Simulation summary

rev-vdW-DF2 gives the reaction Co(iPr-amd)2* → Co(iPr-amd)* + iPr-amd* on Si-terminated CoSi2(111) (iPr-amd: N,N'-diisopropylacetamidinate) a transition-state Co–N bond length for the bond being broken of 2.68 angstrom, a magnitude of the imaginary frequency at the transition state in the rigid-slab approximation of 97 cm^-1, a q_ads(TS), net Bader charge of -1.06 e and a ΔZPE‡ (forward) of 0.00 eV.